First-principles data

α-cristobalite SiO2(101) with 4.9 single silanols per nm², etch step (*O)3SiF + HF(g) + HF(g) → (*O)2SiF2 + *OH + HF(g) (HF breaking the Si-O back bond, with a second HF as the proton's relay), 1.63 nm² cell / r²SCAN+rVV10 / ΔE<sub>ZPE</sub> for the barrier measured from the adsorbed state: -0.08 eV / difference in zero-point vibrational energy between the transition state and the separated reactants: 0.09 eV / zero-point energy correction to the co-adsorption energy of the reactant pair before reaction: 0.17 eV / zero-point correction to ΔE<sub>r</sub>, non-interacting reactants to non-interacting products: 0.10 eV
Ge(100)-(2×1), with one H on each dimer atom, etch step (*Ge)2(*GeH)Ge(CH3) + HF(g) → (*Ge)2GeF(CH3) + *GeH2 (HF breaking the Ge-Ge dimer bond), 1.28 nm² cell / r²SCAN+rVV10 / zero-point vibrational energy (ZPVE) correction to the barrier height from the adsorbed state: -0.06 eV / transition-state ZPVE relative to that of the separated reactants: -0.01 eV / ΔZPE_ads (before reaction): 0.04 eV / ΔE<sub>ZPE</sub> for forming the product from the separated reactants: 0.01 eV